At the r²SCAN+rVV10 level, potassium iron selenide (K2FeSe2) (Ibam) shows a highest spin moment of any atom of 3.428 Bohr magnetons.

According to HSE06 hybrid DFT, La2YMn4Sn4 intermetallic (Immm) (at p = 2 GPa) (remark: not the ground state) has a DOS near E_F (about ±0.4 eV) of 0.512 states/eV per atom, a spin polarisation near the Fermi level of -60.04 % and a highest spin moment of any atom of 4.381 Bohr magnetons.

According to optB88-vdW, La2Au6Zn (P-3m1) has an average volume per atom of 21.6 Å³/atom.

According to M11-L, molybdenum ruthenium cobalt silicide (MoRuCoSi3) (Pmm2) has a calculated band gap of 0.00 eV.